DFT results

At the PBEsol (partly with r2SCAN force constants) + T-matrix and Boltzmann transport level, a Sb atom occupying a B lattice site in boron nitride in F4̄3m (charge state +2, free-carrier scattering neglected, defect concentration 1 × 10²⁰ cm⁻³) (remark: the same calculation in r2SCAN missed its lab check on dopants that give free carriers; from a small supercell, whose images affect the defect strongly) shows a lattice thermal conductivity κL at 300 K in the mass-only approximation for defect scattering of 334 W m-1 K-1.
According to r2SCAN meta-GGA, Al₂O₃/Al₀.₂₅Ga₀.₇₅N(0001) interface with a nearby oxygen vacancy (0.8 Å into the amorphous Al2O3 from interface 1, the Ga face, (0001), of Al0.25Ga0.75N against Al2O3, at a site bonded to 2 Al + 1 Ga, Fermi level at the VBM of Al0.25Ga0.75N, against O2 molecules) (remark: one site in one model; a nearby site is lower; a lower state of another sort isn't counted; a lower structure may be missing; not checked against measurements) has a formation energy for a defect charge of +2 of 1.97 eV.
According to r2SCAN meta-GGA, a Li atom occupying a Ga lattice site adjacent to a Ge atom occupying a Ga lattice site in wurtzite gallium nitride in P6₃mc (charge -1, Cs symmetry, local vibrational mode: the 2nd highest of 8, mostly of atoms other than the defect's Li) (remark: may lie within the host's longitudinal optical band) has an ω_harm of 757 cm^-1.
At the transition-state theory on rev-vdW-DF2//r2SCAN+rVV10 (no better than guessing on published processes) level, the initial uptake of (2,4-dimethylpentadienyl)(ethylcyclopentadienyl)ruthenium after the inhibitor trimethoxy(propyl)silane (100 Pa; a layer with a one-molecule gap in each cell wherever it stays) on bare Ru(0001) versus methylated amorphous SiO2 (a model of SiOCH), with 2.8 Si-CH3 and 1.4 OH per nm² (precursor at 10 Pa) (remark: this method missed its lab check on sticking probabilities; first steps on ideal surfaces, not a film's selectivity; one patch of a glass that a learned potential made; the limits are for a further step that takes 1 s or no time; the slab may have a lower form; this approach missed its lab check on selectivity; uptake on SiOCH may be too low) shows a lower bound on the uptake rate on Ru(0001) relative to that on SiOCH at 150 °C, as log10 of 11.8 and a maximum log10 ratio of uptake rates, Ru(0001) over SiOCH, at 150 °C (upper bound) of 13.3.
At the r2SCAN meta-GGA level, an O atom (bonded to 2 In and 2 Zn; 2.90 Å from the defect) at an O vacancy holding one H (charge +1; as H on metal; the missing O was bonded to 3 In; nearest metals In at 2.1 Å, In at 2.1 Å, In at 2.6 Å, In at 3.3 Å and Zn at 3.5 Å) in In-Ga-Zn oxide (amorphous, 2:1:2 metal atomic ratio) (remark: such values missed their lab check; a learned potential made the glass) shows a ¹⁷O QCC (C_Q) of -1.99 MHz and an EFG asymmetry parameter η of 0.42.
At the ωB97M-V//ωB97X-D3(BJ) level, the electron-impact fragmentation of Ir(NH₂)₃ gas into the positive ion Ir(NH₂)₂⁺ and the negative ion NH₂⁻ (remark: not checked against measurements; a ground state's spin is unsure) shows a thermodynamic threshold (T = 0 K) of 10.68 eV.
According to RPBE on r2SCAN+rVV10 geometries, an MFM capacitor at V = 0 (film: Pca21 Hf₀.₅Zr₀.₅O₂ (001), both electrodes: TiN (111) with Ti termination) (abrupt-interface monodomain model, ordered alloy 8 cation planes thick, TiN (rock salt) epitaxially strained to the film, P vs. cubic fluorite, added F coverage of 1/2 per outermost cation at the upper interface, P toward the upper interface) (remark: not checked against measurements; sensitive to spin) has an out-of-plane electric field Ez inside the film (negative if antiparallel to P) of -0.9 MV/cm.
According to optB88-vdW//rev-vdW-DF2, the reaction CH2CHCHC* → CHCHCHC* + H* on N/Ti-terminated TiN(100) (remark: not checked against measurements) has a surface reaction energy ΔE, each adsorbate in its own cell of 0.91 eV.
According to TASK on r2SCAN geometries, Ge (Fd-3m) with As on 0.781% of the Ge sites (3.4×10²⁰ cm⁻³) (periodic array of neutral dopants, at the undoped r2SCAN lattice, no spin-orbit coupling, conduction band edge taken at L) (remark: the same calculation in HSE06 missed its lab check; the sampled k-points may miss some valleys) has an optical (conductivity) effective mass of electrons of 0.146 m0 and an unscreened free-carrier plasma energy of 1.80 eV.
According to r2SCAN+rVV10, the etch step *AlF + HF(g) → *AlF-F + H (on 1 O) (HF splitting its H-F bond; once the site has reacted with 1 HF) on bare α-Al2O3(0001) (1.37 nm² cell) (remark: not checked against measurements) has a reactant adsorption energy before reaction (negative means binding) of -0.74 eV, an E(product) − E(separated reactants) of -0.44 eV and an overall reaction energy of the same dissociative step from non-interacting reactants to the most stable final state found (which may not be bonded as written) of -0.86 eV.
According to transition-state theory on r2SCAN+rVV10, the reaction acetone → C3H6O* (in which the surface's O-Si bond parts) on amorphous SiO₂ surface with an OH density of 4.1 nm⁻² (10 Pa gas pressure, 1.45 nm² cell) (remark: this method missed its lab check on sticking probabilities; one patch of a glass that a learned potential made; the slab has a lower form; with estimated vibrations) has a log10 of the net rate per site in s⁻¹ at 150 °C, for this reaction in the absence of competing ones of -12.8, a log10 of the net rate per site in s⁻¹ at 250 °C, for this reaction in the absence of competing ones of -10.6, a log10 of the net rate per site in s⁻¹ at 350 °C, for this reaction in the absence of competing ones of -9.2 and a log10 of the net rate per site in s⁻¹ at 450 °C, for this reaction in the absence of competing ones of -8.2.
According to r2SCAN+rVV10, polar orthorhombic (Pca21) Hf0.5Zr0.5O2 with Ce on 12.5% of the cation sites ((001) film at -2% biaxial strain, one quasi-random Hf14Zr14Ce4O64 cell, single domain, axis 1 the long one and 3 along the polarization as counted from fluorite) (remark: not checked against measurements) has an elastic constant C44 of 90 GPa, an elastic constant C55 of 93 GPa and an elastic constant C66 of 135 GPa.
According to r2SCAN meta-GGA, heavily antimony-doped 4H-SiC (P6_3mc) with 1.56% carbon-site substitution (7.6×10²⁰ cm⁻³) (ordered array of neutral impurities on hexagonal (h) sites, 4 nearest-neighbor Si, pure host's r2SCAN lattice, local symmetry 3m, spin-orbit coupling neglected) (remark: not checked against measurements; another form is close in energy, and other methods may prefer it) has an electron–dopant coupling strength (RMS matrix element × cell volume, Δk = 1.18 Å⁻¹, 0.00 eV from the CB edge) of 150 eV Å³.
At the r2SCAN + SOC + Boltzmann transport with a constant mean free path level, CaIn₄Ir in Pmma (r2SCAN-optimized geometry with lattice parameters b < c < a) (remark: not checked against measurements) shows an orbital MR (B ⊥ I, Bλ = 100 T nm, three-axis average) of 1.8 %, an orbital MR (B ⊥ I, Bλ = 1000 T nm, three-axis average) of 51 %, a longitudinal orbital MR ratio [ρ(B) − ρ(0)]/ρ(0) at Bℓ = 100 T nm, three-axis mean of 0.38 % and a longitudinal orbital MR ratio [ρ(B) − ρ(0)]/ρ(0) at Bℓ = 1000 T nm, three-axis mean of 8.3 %.
At the r2SCAN meta-GGA level, an O atom (bonded to 1 In, 1 Ga and 2 Zn; 3.17 Å from the defect) at an O vacancy (charge +2; the missing O was bonded to 2 In and 2 Zn; nearest metals In at 2.0 Å, Zn at 2.3 Å, Zn at 2.3 Å, In at 3.0 Å and Zn at 3.4 Å) in In-Ga-Zn oxide (amorphous, 3:1:1 metal atomic ratio) (remark: not checked against measurements; a learned potential made the glass; includes a lasting rearrangement of the glass; without the cell's charged background, about 0.2 eV higher per unit of positive charge; with the core hole its sign may differ) shows an initial-state O 1s core-level shift (CLS) from the mean O binding energy in the defect-free film of 1.16 eV and a ΔEB(O 1s, initial state) with respect to the same site in the defect-free cell of 0.33 eV.
According to r2SCAN ΔSCF on r2SCAN+rVV10 geometries, a C atom (in C8H21N2Si; bonded to 2 H, N and C; one of 4 alike) of reacted SiH2(NEt2)2 (split into C8H21N2Si (on Co and Si) and H (on Co)) on clean CoSi₂(111) surface with Si–Co–Si trilayer termination (adsorbed at a surface density of 0.91 × 10¹⁴ per cm²) (remark: its lab check passed, but had no case like this; other products may be lower) has a C 1s binding energy (referenced to the Fermi level, calibrated to one measured line) of 285.94 eV.
According to r2SCAN+rVV10, the removal of one surface atom as SiF3(g) on monolayer H-terminated Si(110) (one H per top Si atom) after adsorbing 4.8 HF molecules per nm² (1.25 nm^2 surface supercell) (remark: not checked against measurements; a rebuilt layer, which a real surface needn't reach; an upper bound) has an energy cost of removal at the easiest site found, with any ligands abstracted from the surface of 3.02 eV.
According to r2SCAN+rVV10, one Fe atom on free-standing monolayer 1H-WSe2 with two neighbouring Se vacancies in the upper face (at the transition state for passing through) has a z coordinate relative to the sheet's mid-plane of -1.62 angstrom, a QTAIM charge of Fe of 0.47 e, a Hirshfeld-partitioned spin magnetization on Fe of 2.23 μB, a net magnetic moment (spin) of 2 μB, a nearest-neighbor Fe–W distance of 2.12 angstrom and a nearest-neighbor Fe–Se distance of 2.22 angstrom.
At the HISS level, interstitial C near the interface of SiO2 on 4H-SiC(1-100) (3.9 Å into the 4H-SiC from interface 1, bonded to 1 C + 2 Si at charge +2, bonded to 1 C + 3 Si at charge -2) (remark: one site in one model; the same calculation in HSE06 missed its lab check) shows a Hubbard U of the defect level, U_eff, with q = +1 as the middle charge state of 0.76 eV, a Hubbard U of the defect level, U_eff, with q = 0 as the middle charge state of 1.07 eV and a Hubbard U of the defect level, U_eff, with q = -1 as the middle charge state of 0.53 eV.
At the rev-vdW-DF2 level, *CH₂C(O)CHC(CH)O + *O → *CH₂C(O)CHC(C)O + *OH on Mo(321) (remark: this method missed its lab check) shows an activation energy relative to the separately adsorbed reactants of 1.18 eV.
At the scalar-relativistic ωB97M-V level, an isolated neutral C–Kr atom pair (lowest potential curve found, separated-atom asymptote set to zero) (remark: not checked against measurements) shows a V(r = 1.5 Å) of 4.551 eV, a V(r = 1.6 Å) of 2.978 eV, a V(r = 1.8 Å) of 1.289 eV, a V(r = 2 Å) of 0.531 eV, a V(r = 2.2 Å) of 0.184 eV and a V(r = 2.4 Å) of 0.030 eV.
At the rev-vdW-DF2 level, AbA/BcB/CaC-stacked 3-layer MoSe₂ (stacking sequence read from the bottom up, capital letters denote anions) (remark: not checked against measurements) shows an interlayer distance between the facing atomic planes of layers 1 and 2 from the bottom of 3.157 angstrom and an interlayer distance between the facing atomic planes of layers 2 and 3 from the bottom of 3.158 angstrom.
According to r2SCAN meta-GGA, O interstitial defect in a low-density amorphous InGaZnO₄ network (5.24 g cm⁻³) (at a site where it rests at charge 0 as a peroxide ion, with O bonded to Zn at 1.96 Å, Zn at 2.10 Å, In at 2.23 Å, and O bonded to Zn at 2.01 Å, In at 2.32 Å, Fermi level at the conduction band minimum, against ½O2) (remark: a learned potential made the glass; not checked against measurements, and a related check on crystals missed; a single hole may be bound too weakly; one site in one model) has an energy of formation for charge state -1 of 0.02 eV.
According to a collision-limit estimate on CCSD(T)//PBE0-D3(BJ), the gas-phase reaction MgCl(NEtMe) → MgCl + NEtMe (remark: not checked against measurements) has a maximum possible log10 k∞ at 200 °C, k∞ in s⁻¹ of -14.0, a maximum possible log10 k∞ at 300 °C, k∞ in s⁻¹ of -8.4 and a maximum possible log10 k∞ at 400 °C, k∞ in s⁻¹ of -4.4.